DFT results

Ru (ruthenium metal) (P6<sub>3</sub>/mmc), Ar<sub>i</sub> diffusion, highest-energy transition state of (001) in-plane migration, Ar neighboring 7 Ru / r2SCAN / lower Ar vibrational frequency ħω normal to the jump path in a rigid host lattice 58 meV / higher Ar vibrational frequency ħω normal to the jump path in a rigid host lattice 60 meV